Relaxed structures from a DFT study of Ti on Ga's site at the perfect basal screw dislocation in GaN (P63mc)

They can include metastable forms and reference structures, such as a clean host or a free molecule. Learned potentials proposed many of the starting structures, and made any amorphous part.

The defect in the perfect supercell (Ga287N288Ti, charge -1, net moment 0.8 μB), relaxed in r2SCAN:
576
Lattice="16.5425 -15.5511 0 16.5425 15.5511 0 0 0 12.7345" pbc="T T T"
N 18.376 -13.597 0.013
Ga 14.701 -12.964 0.002
N 14.704 -11.012 0.001
N 20.221 -11.01 0
Ga 12.866 -10.373 0.001
Ga 18.381 -10.376 0.001
N 12.867 -8.42 0
N 18.38 -8.422 0.001
N 23.894 -8.42 0
Ga 9.191 -7.782 0
Ga 14.704 -7.781 0
Ga 20.218 -7.782 0
N 9.192 -5.829 -0.001
N 14.705 -5.828 0
N 20.218 -5.829 0
N 25.732 -5.828 0
Ga 12.867 -5.189 0
Ga 18.381 -5.189 0
Ga 23.894 -5.19 0
N 12.868 -3.236 -0.001
N 18.38 -3.236 0
N 23.893 -3.236 0
N 29.406 -3.236 0.001
Ga 14.706 -2.598 0
Ga 20.218 -2.597 0
Ga 25.731 -2.598 0
N 14.706 -0.644 0
N 20.218 -0.644 0
N 25.731 -0.645 0
N 31.246 -0.645 0
Ti 1.83 -0.068 0.019
Ga 12.868 -0.006 -0.001
Ga 18.38 -0.005 0
Ga 23.893 -0.006 0
Ga 29.403 -0.006 -0.001
N 12.867 1.948 -0.001
N 18.38 1.948 -0.001
N 23.894 1.948 0
N 29.407 1.947 0.001
Ga 3.677 2.587 0.006
Ga 9.192 2.586 -0.001
Ga 14.705 2.587 -0.001
Ga 20.218 2.586 0
Ga 25.731 2.586 0
N 9.191 4.539 0
N 14.705 4.54 0
N 20.218 4.54 0
N 25.733 4.539 0
Ga 7.353 5.178 0
Ga 12.866 5.177 -0.001
Ga 18.381 5.179 0
Ga 23.895 5.177 0
N 12.866 7.131 0
N 18.381 7.133 -0.001
N 23.896 7.13 -0.001
Ga 9.19 7.77 0
Ga 14.703 7.768 0
Ga 20.218 7.772 -0.001
N 14.702 9.721 0.001
Ga 12.864 10.361 0
Ga 18.381 10.37 0
N 18.381 12.34 0
Ga 14.701 12.952 0
N 15.616 -13.6 1.598
Ga 17.455 -12.957 1.604
N 11.947 -11.012 1.593
N 17.459 -11.008 1.596
Ga 15.621 -10.371 1.594
Ga 21.139 -10.372 1.592
N 10.11 -8.42 1.591
N 15.623 -8.419 1.592
N 21.138 -8.419 1.592
Ga 11.948 -7.781 1.592
Ga 17.462 -7.782 1.592
Ga 22.976 -7.781 1.592
N 6.436 -5.83 1.591
N 11.948 -5.828 1.591
N 17.462 -5.829 1.592
N 22.975 -5.828 1.592
Ga 10.111 -5.19 1.591
Ga 15.624 -5.189 1.592
Ga 21.137 -5.189 1.592
Ga 26.65 -5.19 1.592
N 4.601 -3.242 1.595
N 10.111 -3.237 1.59
N 15.624 -3.236 1.591
N 21.137 -3.236 1.592
N 26.65 -3.237 1.592
Ga 6.44 -2.6 1.591
Ga 11.949 -2.598 1.591
Ga 17.462 -2.597 1.591
Ga 22.974 -2.598 1.592
Ga 28.487 -2.598 1.593
N 6.445 -0.647 1.593
N 11.95 -0.645 1.591
N 17.462 -0.644 1.591
N 22.974 -0.644 1.592
N 28.487 -0.644 1.593
Ga 4.613 -0.007 1.592
Ga 10.113 -0.006 1.591
Ga 15.624 -0.005 1.591
Ga 21.137 -0.006 1.592
Ga 26.648 -0.006 1.592
Ga 32.132 0.001 1.609
N 4.599 1.944 1.594
N 10.111 1.947 1.591
N 15.624 1.948 1.591
N 21.137 1.948 1.591
N 26.65 1.947 1.592
Ga 6.437 2.586 1.591
Ga 11.949 2.586 1.591
Ga 17.462 2.587 1.591
Ga 22.975 2.586 1.592
Ga 28.487 2.587 1.593
N 6.434 4.539 1.592
N 11.948 4.539 1.591
N 17.462 4.54 1.591
N 22.975 4.54 1.592
Ga 10.11 5.178 1.591
Ga 15.624 5.178 1.591
Ga 21.137 5.178 1.591
Ga 26.651 5.178 1.592
N 10.109 7.131 1.591
N 15.624 7.133 1.592
N 21.138 7.133 1.59
Ga 11.946 7.769 1.592
Ga 17.462 7.772 1.591
Ga 22.977 7.768 1.591
N 11.946 9.722 1.592
N 17.462 9.729 1.59
Ga 15.62 10.359 1.592
Ga 21.141 10.357 1.593
N 15.617 12.314 1.594
Ga 17.451 12.944 1.608
N 0.879 -0.644 1.651
N 18.38 -13.601 3.193
Ga 14.698 -12.961 3.19
N 14.702 -11.009 3.187
N 20.219 -11.012 3.184
Ga 12.864 -10.372 3.185
Ga 18.381 -10.371 3.187
N 12.866 -8.419 3.184
N 18.381 -8.419 3.185
N 23.894 -8.42 3.183
Ga 9.191 -7.782 3.183
Ga 14.704 -7.78 3.184
Ga 20.219 -7.78 3.184
N 9.192 -5.829 3.183
N 14.705 -5.828 3.184
N 20.218 -5.828 3.184
N 25.732 -5.828 3.184
Ga 7.355 -5.191 3.183
Ga 12.867 -5.189 3.183
Ga 18.38 -5.189 3.184
Ga 23.894 -5.189 3.184
N 7.356 -3.238 3.183
N 12.868 -3.236 3.183
N 18.38 -3.236 3.183
N 23.893 -3.236 3.184
N 29.404 -3.237 3.185
Ga 3.678 -2.599 3.183
Ga 9.194 -2.598 3.183
Ga 14.706 -2.598 3.183
Ga 20.218 -2.597 3.183
Ga 25.73 -2.598 3.184
N 3.676 -0.644 3.179
N 9.195 -0.645 3.183
N 14.706 -0.644 3.183
N 20.218 -0.644 3.183
N 25.73 -0.645 3.184
N 31.228 -0.645 3.197
Ga 1.838 0 3.215
Ga 7.36 -0.006 3.184
Ga 12.869 -0.006 3.183
Ga 18.381 -0.005 3.183
Ga 23.892 -0.006 3.184
Ga 29.394 -0.004 3.19
N 7.355 1.947 3.183
N 12.867 1.948 3.183
N 18.38 1.948 3.183
N 23.893 1.948 3.184
N 29.404 1.948 3.186
Ga 3.677 2.587 3.185
Ga 9.193 2.586 3.183
Ga 14.705 2.586 3.183
Ga 20.218 2.586 3.183
Ga 25.731 2.586 3.184
N 9.191 4.539 3.183
N 14.705 4.54 3.183
N 20.218 4.54 3.183
N 25.733 4.539 3.184
Ga 7.353 5.178 3.183
Ga 12.866 5.178 3.183
Ga 18.38 5.178 3.183
Ga 23.895 5.177 3.184
N 12.866 7.131 3.183
N 18.38 7.133 3.182
N 23.895 7.131 3.183
Ga 9.19 7.769 3.183
Ga 14.704 7.769 3.184
Ga 20.219 7.768 3.183
N 14.703 9.723 3.184
N 20.219 9.722 3.184
Ga 12.864 10.36 3.184
Ga 18.381 10.359 3.185
N 18.382 12.314 3.187
Ga 14.697 12.953 3.188
N 15.622 -13.603 4.778
Ga 17.459 -12.961 4.783
N 11.946 -11.011 4.777
N 17.461 -11.009 4.778
Ga 15.622 -10.371 4.778
Ga 21.138 -10.373 4.776
N 10.11 -8.42 4.775
N 15.623 -8.419 4.776
N 21.137 -8.42 4.776
Ga 11.948 -7.781 4.776
Ga 17.462 -7.78 4.776
Ga 22.975 -7.781 4.775
N 6.434 -5.829 4.774
N 11.949 -5.828 4.775
N 17.462 -5.827 4.776
N 22.975 -5.828 4.776
Ga 10.111 -5.19 4.775
Ga 15.624 -5.189 4.776
Ga 21.137 -5.189 4.776
Ga 26.65 -5.19 4.776
N 4.597 -3.236 4.773
N 10.112 -3.237 4.774
N 15.624 -3.236 4.775
N 21.137 -3.236 4.775
N 26.649 -3.237 4.776
Ga 6.436 -2.599 4.774
Ga 11.95 -2.598 4.775
Ga 17.462 -2.597 4.775
Ga 22.974 -2.598 4.775
Ga 28.485 -2.599 4.777
N 0.914 -0.646 4.789
N 6.436 -0.645 4.773
N 11.95 -0.645 4.775
N 17.462 -0.644 4.775
N 22.974 -0.644 4.776
N 28.482 -0.645 4.78
Ga 4.6 -0.006 4.773
Ga 10.114 -0.006 4.774
Ga 15.625 -0.006 4.775
Ga 21.136 -0.006 4.775
Ga 26.645 -0.006 4.778
Ga 32.16 -0.005 4.781
N 4.596 1.947 4.775
N 10.111 1.947 4.774
N 15.624 1.948 4.774
N 21.137 1.948 4.775
N 26.649 1.948 4.777
Ga 6.435 2.587 4.775
Ga 11.949 2.586 4.775
Ga 17.462 2.586 4.775
Ga 22.975 2.586 4.775
Ga 28.486 2.587 4.778
N 6.433 4.539 4.775
N 11.948 4.539 4.775
N 17.462 4.54 4.775
N 22.976 4.539 4.775
Ga 10.11 5.178 4.775
Ga 15.623 5.177 4.775
Ga 21.138 5.177 4.775
Ga 26.651 5.178 4.776
N 10.109 7.131 4.775
N 15.623 7.131 4.775
N 21.138 7.131 4.774
Ga 11.947 7.769 4.775
Ga 17.461 7.768 4.775
Ga 22.976 7.769 4.775
N 11.946 9.722 4.776
N 17.461 9.722 4.775
Ga 15.622 10.361 4.776
Ga 21.139 10.361 4.775
N 15.622 12.315 4.776
Ga 17.46 12.952 4.779
N 18.381 -13.602 6.371
Ga 14.702 -12.965 6.37
N 14.704 -11.012 6.369
N 20.219 -11.011 6.367
Ga 12.866 -10.373 6.368
Ga 18.381 -10.371 6.369
N 12.867 -8.42 6.367
N 18.381 -8.419 6.368
N 23.894 -8.42 6.367
Ga 9.191 -7.782 6.367
Ga 14.705 -7.781 6.368
Ga 20.219 -7.781 6.367
N 9.192 -5.829 6.366
N 14.705 -5.828 6.367
N 20.218 -5.828 6.367
N 25.731 -5.829 6.367
Ga 7.354 -5.19 6.366
Ga 12.868 -5.189 6.367
Ga 18.381 -5.189 6.367
Ga 23.893 -5.19 6.367
N 7.355 -3.237 6.364
N 12.868 -3.236 6.366
N 18.38 -3.236 6.367
N 23.892 -3.237 6.367
N 29.407 -3.237 6.368
Ga 3.678 -2.599 6.365
Ga 9.193 -2.598 6.365
Ga 14.706 -2.598 6.367
Ga 20.218 -2.597 6.367
Ga 25.73 -2.598 6.368
N 3.678 -0.645 6.363
N 9.194 -0.645 6.365
N 14.707 -0.644 6.367
N 20.218 -0.644 6.367
N 25.728 -0.645 6.369
N 31.242 -0.645 6.37
Ga 1.84 -0.003 6.369
Ga 7.356 -0.006 6.364
Ga 12.87 -0.006 6.366
Ga 18.381 -0.006 6.367
Ga 23.891 -0.006 6.368
Ga 29.404 -0.006 6.369
N 7.354 1.947 6.366
N 12.868 1.948 6.366
N 18.38 1.948 6.367
N 23.893 1.947 6.367
N 29.407 1.947 6.369
Ga 3.677 2.587 6.367
Ga 9.192 2.586 6.366
Ga 14.705 2.586 6.366
Ga 20.218 2.586 6.367
Ga 25.73 2.586 6.368
N 9.191 4.539 6.367
N 14.705 4.539 6.367
N 20.219 4.539 6.367
N 25.732 4.539 6.368
Ga 7.353 5.178 6.367
Ga 12.867 5.178 6.367
Ga 18.381 5.177 6.367
Ga 23.894 5.177 6.367
N 12.866 7.131 6.367
N 18.381 7.13 6.366
N 23.895 7.131 6.366
Ga 9.19 7.769 6.367
Ga 14.704 7.769 6.367
Ga 20.219 7.768 6.366
N 14.703 9.723 6.367
N 20.219 9.722 6.366
Ga 12.865 10.361 6.367
Ga 18.381 10.359 6.366
N 18.382 12.312 6.365
Ga 14.701 12.953 6.368
N 0.917 -0.647 7.948
N 15.623 -13.605 7.961
Ga 17.461 -12.962 7.962
N 11.947 -11.012 7.96
N 17.461 -11.011 7.96
Ga 15.623 -10.372 7.96
Ga 21.138 -10.372 7.959
N 10.11 -8.42 7.959
N 15.624 -8.42 7.96
N 21.138 -8.42 7.959
Ga 11.948 -7.782 7.959
Ga 17.462 -7.781 7.96
Ga 22.976 -7.781 7.959
N 6.435 -5.829 7.957
N 11.949 -5.828 7.959
N 17.462 -5.828 7.959
N 22.975 -5.828 7.959
Ga 10.111 -5.19 7.958
Ga 15.624 -5.189 7.959
Ga 21.137 -5.189 7.959
Ga 26.65 -5.19 7.959
N 4.598 -3.237 7.955
N 10.112 -3.237 7.957
N 15.624 -3.236 7.959
N 21.137 -3.236 7.959
N 26.649 -3.237 7.959
Ga 6.437 -2.599 7.956
Ga 11.95 -2.598 7.958
Ga 17.462 -2.597 7.959
Ga 22.974 -2.598 7.959
Ga 28.486 -2.599 7.959
N 6.438 -0.645 7.955
N 11.951 -0.645 7.957
N 17.462 -0.644 7.959
N 22.974 -0.645 7.96
N 28.485 -0.645 7.959
Ga 4.601 -0.006 7.953
Ga 10.115 -0.006 7.955
Ga 15.625 -0.006 7.959
Ga 21.136 -0.006 7.959
Ga 26.648 -0.006 7.959
Ga 32.164 -0.007 7.959
N 4.597 1.948 7.958
N 10.111 1.948 7.957
N 15.624 1.948 7.958
N 21.137 1.948 7.959
N 26.65 1.947 7.96
Ga 6.435 2.587 7.958
Ga 11.949 2.586 7.958
Ga 17.462 2.586 7.959
Ga 22.974 2.586 7.959
Ga 28.487 2.586 7.96
N 6.434 4.54 7.958
N 11.948 4.539 7.958
N 17.462 4.54 7.959
N 22.976 4.539 7.959
Ga 10.11 5.178 7.958
Ga 15.623 5.177 7.958
Ga 21.138 5.177 7.958
Ga 26.651 5.178 7.959
N 10.109 7.131 7.959
N 15.623 7.13 7.958
N 21.138 7.13 7.958
Ga 11.947 7.769 7.958
Ga 17.461 7.767 7.958
Ga 22.977 7.768 7.958
N 11.946 9.722 7.959
N 17.461 9.72 7.957
Ga 15.623 10.359 7.958
Ga 21.14 10.36 7.957
N 15.623 12.314 7.959
Ga 17.462 12.951 7.955
N 9.192 -5.829 9.55
Ga 7.355 -5.191 9.549
N 7.357 -3.238 9.546
N 12.868 -3.236 9.55
Ga 3.68 -2.599 9.546
Ga 9.195 -2.599 9.548
N 3.681 -0.644 9.544
N 9.199 -0.645 9.547
N 31.238 -0.647 9.547
Ga 1.841 -0.003 9.528
Ga 7.364 -0.005 9.542
Ga 12.869 -0.006 9.55
Ga 29.402 -0.006 9.55
N 7.355 1.948 9.549
N 12.867 1.948 9.55
Ga 9.193 2.587 9.549
Ga 7.353 5.179 9.55
N 23.895 7.13 9.55
Ga 14.704 7.768 9.55
Ga 20.22 7.767 9.549
N 14.703 9.721 9.549
N 20.221 9.719 9.548
Ga 18.383 10.355 9.546
N 18.386 12.306 9.541
Ga 14.699 12.95 9.549
N 18.381 -13.602 9.554
Ga 14.703 -12.965 9.551
N 14.704 -11.012 9.552
N 20.219 -11.011 9.551
Ga 12.866 -10.373 9.552
Ga 18.381 -10.372 9.552
N 12.867 -8.42 9.551
N 18.381 -8.42 9.551
N 23.895 -8.42 9.55
Ga 9.191 -7.782 9.55
Ga 14.705 -7.781 9.551
Ga 20.219 -7.781 9.551
N 14.705 -5.828 9.551
N 20.218 -5.828 9.551
N 25.732 -5.828 9.551
Ga 12.867 -5.19 9.55
Ga 18.381 -5.189 9.551
Ga 23.894 -5.19 9.551
N 18.38 -3.236 9.551
N 23.893 -3.237 9.551
N 29.405 -3.238 9.55
Ga 14.706 -2.598 9.55
Ga 20.218 -2.598 9.551
Ga 25.731 -2.598 9.551
N 14.706 -0.644 9.55
N 20.218 -0.644 9.551
N 25.73 -0.645 9.552
Ga 18.381 -0.006 9.551
Ga 23.893 -0.006 9.551
N 18.38 1.948 9.551
N 23.894 1.947 9.551
N 29.407 1.947 9.552
Ga 3.677 2.588 9.55
Ga 14.705 2.586 9.55
Ga 20.218 2.586 9.551
Ga 25.731 2.586 9.551
N 9.191 4.539 9.55
N 14.705 4.54 9.551
N 20.218 4.54 9.551
N 25.733 4.539 9.551
Ga 12.866 5.177 9.55
Ga 18.38 5.178 9.551
Ga 23.895 5.177 9.551
N 12.866 7.13 9.55
N 18.38 7.132 9.551
Ga 9.19 7.769 9.55
Ga 12.864 10.36 9.55
N 15.621 -13.607 11.144
Ga 17.459 -12.967 11.149
N 11.947 -11.012 11.143
N 17.461 -11.012 11.143
Ga 15.623 -10.372 11.143
Ga 21.139 -10.372 11.143
N 10.11 -8.42 11.142
N 15.623 -8.42 11.143
N 21.138 -8.419 11.142
Ga 11.948 -7.782 11.143
Ga 17.462 -7.782 11.144
Ga 22.976 -7.781 11.143
N 6.436 -5.83 11.141
N 11.949 -5.829 11.142
N 17.462 -5.829 11.143
N 22.975 -5.828 11.143
Ga 10.111 -5.19 11.142
Ga 15.624 -5.189 11.143
Ga 21.137 -5.19 11.143
Ga 26.65 -5.19 11.143
N 4.603 -3.243 11.133
N 10.111 -3.237 11.141
N 15.624 -3.236 11.142
N 21.137 -3.236 11.143
N 26.65 -3.237 11.143
Ga 6.441 -2.599 11.137
Ga 11.95 -2.598 11.142
Ga 17.462 -2.597 11.143
Ga 22.974 -2.598 11.143
Ga 28.487 -2.599 11.143
N 0.906 -0.669 11.093
N 6.452 -0.647 11.132
N 11.95 -0.645 11.142
N 17.462 -0.644 11.143
N 22.974 -0.644 11.143
N 28.487 -0.645 11.143
Ga 4.623 -0.001 11.124
Ga 10.113 -0.006 11.141
Ga 15.624 -0.006 11.142
Ga 21.137 -0.006 11.143
Ga 26.648 -0.006 11.143
Ga 32.155 -0.008 11.133
N 10.111 1.947 11.141
N 15.624 1.948 11.142
N 21.137 1.948 11.143
N 26.651 1.947 11.143
N 4.597 1.95 11.143
Ga 6.436 2.589 11.141
Ga 11.949 2.586 11.142
Ga 17.462 2.587 11.142
Ga 22.975 2.586 11.143
Ga 28.488 2.586 11.143
N 6.435 4.54 11.142
N 11.948 4.539 11.142
N 17.462 4.54 11.143
N 22.975 4.539 11.143
Ga 10.11 5.178 11.142
Ga 15.624 5.178 11.142
Ga 21.138 5.178 11.143
Ga 26.651 5.178 11.143
N 10.109 7.131 11.142
N 15.624 7.133 11.142
N 21.138 7.132 11.143
Ga 11.947 7.769 11.142
Ga 17.462 7.772 11.143
Ga 22.977 7.768 11.142
N 11.946 9.722 11.143
N 17.462 9.728 11.143
Ga 15.619 10.355 11.142
Ga 21.142 10.356 11.137
N 15.615 12.307 11.142
Ga 17.451 12.933 11.12
Ga 7.354 -5.191 12.733
N 7.354 -3.237 12.732
Ga 3.701 -2.614 12.731
Ga 9.194 -2.598 12.733
N 3.732 -0.664 12.715
N 9.195 -0.645 12.733
Ga 7.358 -0.007 12.731
N 7.354 1.946 12.733
N 20.218 9.729 12.733
